Simulation summary

* tetragonal YNi₄Sn₆ (I-42m): PBEsol electronic density of states near the Fermi level (within about 0.4 eV) 0.555 states/eV per atom
* D022 VPt₃: LDA electronic density of states near the Fermi level (within about 0.4 eV) 0.971 states/eV per atom, spin polarisation of the electronic states near the Fermi level 11.99 %, largest on-site spin moment 0.373 Bohr magnetons; vs experiment: VPt3 (phase not stated): ordered moment 1 μB (for V, 1.7 K, atomically ordered)